Calculated properties

Q: What does r2SCAN+rVV10 with PBEsol's Born charges and ε∞ give for anatase TiO2 with 1 Ca for Ti and 1 O vacancy in 8 formula units (lowest arrangement found, stress-free, space group Cm, the ideal anatase cell's axes a ≤ b, single domain at 0 K and fixed strain) (remark: this method missed its lab check; the anatase cell is probably only metastable; the cell is polar, so this may be a frozen ferroelectric's response)?
A: The smallest eigenvalue of the static dielectric tensor is 21.0, the middle principal value of the diagonalised static permittivity tensor is 40.8 and the maximum principal static relative permittivity is 57.9.

Task: estimate the B2GP-PLYP-D3(BJ)//ωB97X-D3(BJ) result for the gas-phase dissociative electron attachment e⁻ + AsCl2(NEtMe) → AsCl(NEtMe) + Cl⁻ (remark: not checked against measurements).
Answer: thermochemical threshold E$_{th}$(0 K) -0.21 eV

Q: What does RPBE//rev-vdW-DF2 give for the reaction NCCN* → CCN* + N* on Rh(211) (remark: not checked against measurements)?
A: The energy change of the surface reaction, each species adsorbed on its own is -0.80 eV.

Q: What does TASK on r2SCAN geometries give for InGaZnO4 (R3m) with Ce on 25% of the Ga sites (3.1×10²¹ cm⁻³) (crystal with Ga and Zn in separate layers, periodic array of neutral dopants, at the undoped r2SCAN lattice, no spin-orbit coupling) (remark: not checked against measurements; dopant states pin the Fermi level, so the carrier count is an estimate)?
A: The mean energy of the lowest majority-spin Ce f level in the conduction band (above the valence band edge) is 3.22 eV, the bottom of the lowest majority-spin Ce f level in the conduction band (above the valence band edge) is 2.53 eV, the top of the lowest majority-spin Ce f level in the conduction band (above the valence band edge) is 3.37 eV, the filling of the lowest majority-spin Ce f level in the conduction band is 93 % and the share on Ce of the lowest majority-spin Ce f level in the conduction band is 85 %.

Task: estimate the ωB97M-V//ωB97X-D3(BJ) result for the gas-phase dissociation SnMe3(OCH2CF3) → SnMe3 + OCH2CF3 (remark: not checked against measurements).
Answer: BDE(0 K) 3.76 eV

Task: estimate the unimolecular rate theory on PBE0-D3(BJ) result for gaseous WOF2 (partial pressure 10 Pa in 100 Pa of N$_2$) (remark: the same calculation in ωB97M-V missed its lab check on main-group rates; the fastest channel needs a change of spin, so may be far slower).
Answer: upper bound on the total one-step unimolecular decomposition rate constant, as log10(k/s⁻¹), at 100 °C -63.8, upper bound on the total one-step unimolecular decomposition rate constant, as log10(k/s⁻¹), at 200 °C -47.5, upper bound on the total one-step unimolecular decomposition rate constant, as log10(k/s⁻¹), at 300 °C -37.0 and upper bound on the total one-step unimolecular decomposition rate constant, as log10(k/s⁻¹), at 400 °C -29.7

Q: What does HSE06 give for In on Mo's site in 2H-MoTe2 (P63/mmc)?
A: The shortest In–Te bond length, q = +1 is 2.84 Å, the magnitude of the In displacement from its lattice site for defect charge +1 is 0.30 Å, the shortest In–Te bond length, q = 0 is 2.83 Å, the magnitude of the In displacement from its lattice site for defect charge 0 is 0.27 Å, the shortest In–Te bond length, q = -1 is 2.86 Å and the magnitude of the In displacement from its lattice site for defect charge -1 is 0.10 Å.

Task: estimate the r2SCAN ΔSCF on r2SCAN+rVV10 geometries result for a Cl atom (in Cl3Ge; bonded to Ge; one of 3 alike) of reacted GeCl4 (split into Cl3Ge (on Si) and Cl (on Si)) on (2×1)-reconstructed Si(100) surface with each dimer atom capped by one H (0.85 nm⁻² coverage) (remark: its lab check passed, but had no case like this; other products may be lower).
Answer: Cl 2p3/2 BE (vs. E$_{vac}$ of the adsorbate-free surface, one-point calibration to experiment) 203.65 eV

Task: estimate the ωB97X-D3(BJ) result for gaseous Mg(OH)(OtBu)⁻ (doublet, anion of: (tert-butoxo)(hydroxo)magnesium).
Answer: zero-point energy correction 3.737 eV

Q: What does ωB97M(2)//PBE0-D3(BJ) give for the gas-phase reaction CoF2 + SiH4 → CoHF + SiH3F (remark: not checked against measurements; oxidative addition wasn't searched)?
A: The single-step enthalpy of the transition state relative to separated reactants at 298 K is 24.9 kJ/mol.

Task: estimate the B2GP-PLYP-D3(BJ)//ωB97X-D3(BJ) result for gaseous ZrCl(OMe)3 (name: chlorotrimethoxozirconium) (remark: not checked against measurements; the ion is at best metastable; a dipole-bound anion wouldn't show in this basis).
Answer: EA (adiabatic) -0.13 eV

Task: estimate the HSE06 result for a defect pair of H at an interstitial site and a vacancy on the Ga sublattice in hexagonal gallium nitride (net magnetization 2 μB (q = 0), 1 μB (q = -1)) (remark: the spin is unsure; the carrier changes its orbital on the way; such barriers missed their lab check, and real ones can be far lower).
Answer: nonradiative electron capture barrier in the Marcus approximation, charge state 0 before capture 0.89 eV, classical thermal barrier for hole capture from the 1D configuration-coordinate model, starting charge state -1 0.81 eV and Marcus barrier for hole capture in charge state -1 0.28 eV

Task: estimate the HSE06 on r2SCAN geometries result for a Ga atom (bonded to 4 O; 3.83 Å from the defect) at an O vacancy holding one H (charge -1; as H on metal; the missing O was bonded to 3 In; nearest metals In at 1.9 Å, In at 1.9 Å, In at 2.0 Å, Zn at 2.9 Å and Ga at 3.5 Å) in amorphous InGaZnO$_4$ cooled from the melt at 3 K/ps (remark: such values missed their lab check; a learned potential made the glass; metals trap two of the electrons, and in HSE06 such forms are almost never as stable as charge +1; includes a lasting rearrangement of the glass).
Answer: C_Q(⁷¹Ga) -18.5 MHz

Q: What does PBEsol on rescaled r2SCAN geometries give for a freestanding 1.35-nm-diameter nanowire oriented along the [100] direction of copper dialuminide (CuAl$_2$) (I4/mcm) (modeled as a periodic Al$_{40}$Cu$_{20}$ cell of 60 atoms) (remark: this method missed its lab check on elements' work functions; partly reconstructed from the ideal cut)?
A: The workfunction ϕ is 4.38 eV.

Task: estimate the r2SCAN+rVV10 result for atomic F adsorbed on bare monoclinic HfO2(-111) (coverage 0.76 per nm²).
Answer: Q$_{Bader}$(adsorbate), net -0.78 e, ΔE$_{vac}$ on adsorption 0.11 eV and adsorbate magnetic moment, Hirshfeld spin analysis, magnitude 0.00 Bohr magnetons

Q: What does PBEsol give for H segregated at the Σ5 (210)[001] symmetric tilt grain boundary in fcc Ir (solute concentration at the boundary of 1 atom/0.83 nm²) (remark: the same calculation in r2SCAN missed its lab check)?
A: The solute trapping energy at the most stable trap site relative to an interstitial site in bulk Ir, negative if trapped is -0.88 eV.

Q: What does transition-state theory on optB88-vdW//r2SCAN+rVV10 give for the reaction MoO2(acac)2 → C10H13MoO6* + H* (by C-H scission; MoO2(acac)2 = bis(acetylacetonato)dioxomolybdenum) on bare Mo(110) (1.54 nm² cell, gas at 10 Pa) (remark: r2SCAN+rVV10 missed its lab check on sticking probabilities; other bonds change too)?
A: The decadic logarithm of the reverse reaction rate constant, k in s⁻¹, at 250 °C is 4.5 and the log10 of the fraction of impinging molecules that react at 250 °C is 0.0.

Q: What does rev-vdW-DF2 give for the reaction between adsorbed cyclopentadienyl and an adsorbed oxygen atom on ruthenium (0001) giving cyclo[CCHCHCHCH] and OH (both adsorbed) (remark: this method missed its lab check)?
A: The activation energy relative to the separately adsorbed reactants is 1.76 eV.

Q: What does optB88-vdW//rev-vdW-DF2 give for the reaction Ir(EtCp)(cod)* → Ir(cyclo[CCH2CH2CHCHCH2CH2CH])(EtCp)* + H* on Si-terminated IrSi(011) (axes b < a < c) (cod: 1,5-cyclooctadiene) (remark: this method puts whole depositions too far uphill)?
A: The energy change of the surface reaction, each species adsorbed on its own is -0.49 eV.

Q: What does ωB97M-V//r2SCAN+rVV10 give for AsH3 adsorbed on hydroxylated wurtzite ZnO(10-10), with 3.0 terminal OH, 3.0 bridging OH and 3.0 H2O per nm² (coverage 0.75 per nm², intact) (remark: not checked against measurements)?
A: The adsorbate binding energy E$_b$ (more negative = stronger binding) is -0.34 eV.

Task: estimate the HSE06-D3(BJ)//r2SCAN+rVV10 result for the reaction O-H* + O-Zr(NMe2)3* → (O)2Zr(NMe2)2* + HNMe2 (later ligand exchange; following O-H* + Zr(NMe2)4 → O-Zr(NMe2)3* + HNMe2; the grafted Zr is bonded to one O of the surface) on amorphous SiO$_2$ with 4.1×10¹⁴ OH/cm² (1.45 nm² slab cell) (remark: not checked against measurements; one patch of a glass that a learned potential made).
Answer: reaction energy including product desorption, at the best site found -0.19 eV

Q: What does LDA give for wurtzite AlN with Zn on 8.33% of the cation sites and Si on 8.33% of the cation sites ((0001) film at +2% biaxial strain, one quasi-random Al40Zn4Si4N48 cell) (remark: not checked against measurements)?
A: The cell length a is 3.146 Å and the c is 4.893 Å.

Task: estimate the HISS result for vacant O site near the boundary between non-crystalline Al$_2$O$_3$ and non-crystalline InGa$_3$Zn$_2$O$_8$ (at a depth of 5.2 Å in amorphous Al$_2$O$_3$ from interface 1, 4-fold coordinated by Al, E$_F$ = E$_{VBM}$ of a-InGa$_3$Zn$_2$O$_8$, relative to molecular O$_2$) (remark: one site in one model; not checked against measurements).
Answer: formation energy of the defect with charge q = +1 2.60 eV and formation energy of the defect with charge q = 0 6.94 eV

Task: estimate the PBEsol result for polar orthorhombic (Pca21) HfO2 with Ti on 9.38% of the cation sites (stress-free, one quasi-random Hf29Ti3O64 cell, uniform polarization reversal with the polar and spacer layers swapping roles) (remark: not checked against measurements).
Answer: transition-state energy for polarization switching, relative to the initial polar state 58.8 meV per formula unit, ΔE(reversed − initial), same dopant site occupancy 0.1 meV per formula unit and c-axis spontaneous polarization, half the polarization change on switching 53.1 μC cm⁻²

Task: estimate the B2GP-PLYP-D3(BJ)//ωB97X-D3(BJ) result for the gas-phase dissociative ionization e⁻ + GaMeCl → GaCl⁺ + CH3 + 2 e⁻ (remark: not checked against measurements).
Answer: thermochemical threshold E$_{th}$(0 K) 10.66 eV

Task: estimate the r2SCAN result for an O atom (bonded to 1 In and 3 Zn at 1.98 to 2.12 Å) in amorphous indium-zinc oxide (1:3 In:Zn) (undefected host, quenched structure no. 4) (remark: such values missed their lab check; a learned potential made the glass; the sign means little, as η is near 1).
Answer: ¹⁷O C_Q 1.28 MHz and asymmetry parameter η of the electric field gradient tensor 0.92

Q: What does optB88-vdW//PBE0-D3(BJ) give for the gas-phase reaction AlH3 → AlH2 + H (remark: not checked against measurements)?
A: The heat of reaction, ΔH, at 298 K is 344.9 kJ/mol.

Q: What does HSE06 give for vacant O site in amorphous In–Ga–Zn oxide (In:Ga:Zn = 5:1:3) (S6 (168-atom structural model)) (remark: a learned potential made the glass; not checked against measurements)?
A: The effective long-range hopping barrier with the deepest site as energy zero, charge +2 is 1.35 eV.

Q: What does PBEsol give for rutile TiO$_2$ with 1 Ti replaced by Al and 1 interstitial hydrogen in a supercell of 8 formula units (lowest-energy configuration found, (110) film epitaxially strained to MoO$_2$, space group P1, ideal rutile axes with a ≤ b, single domain at 0 K and constant strain) (remark: the same calculation in r2SCAN+rVV10 missed its lab check; undoped rutile TiO2 comes out much too soft)?
A: The smallest eigenvalue of the static dielectric tensor is 33.3, the middle principal value of the diagonalised static permittivity tensor is 53.1 and the maximum principal static relative permittivity is 78.6.

Task: estimate the B2GP-PLYP-D3(BJ)//ωB97X-D3(BJ) result for the Ru(O$_2$CH)$_2$⁺ + O$_2$CH⁻ channel in the electron-impact ion-pair dissociation of gas-phase Ru(O$_2$CH)$_3$ (remark: not checked against measurements).
Answer: thermochemical threshold E$_{th}$(0 K) 8.36 eV

Q: What does r2SCAN give for vacant O site near the boundary between non-crystalline Al$_2$O$_3$ and non-crystalline InGaZnO$_4$ (at a depth of 5.1 Å in amorphous Al$_2$O$_3$ from interface 2) (remark: one site in one model; shallow levels aren't counted; includes a wider rearrangement of the stack; a lower structure may be missing)?
A: The charge state stable throughout the band gap of amorphous InGaZnO$_4$ is 2 e.

Q: What does PBEsol + harmonic transition-state theory on rescaled RPBE geometries and vibrations give for O hopping between interstitial positions in cobalt (Co) (Fm$\bar{3}$m) (ferromagnetic host, exposed to H$_2$O and H$_2$ at 1 bar each, treated as a dilute solid solution with no compound precipitation) (remark: the same calculation in RPBE missed its lab check on diffusivities)?
A: The log10 permeability in atoms/(m·s) at 100 °C is -22.4, the log10 permeability in atoms/(m·s) at 400 °C is -3.2 and the log10 permeability in atoms/(m·s) at 800 °C is 5.8.